Simulation summary

Hf3Zr2S2Se8, sheet | hybrid DFT (HSE06) | calculated largest E_g near the Fermi energy 1.389 eV | calculated E_LUMO − E_HOMO 1.389 eV
FeF2 (C2/m), (110) surface, 6.5 Å film | HISS (remark: not the ground state; doubtful: this k-mesh is coarse for a metal) | EA 2.3 eV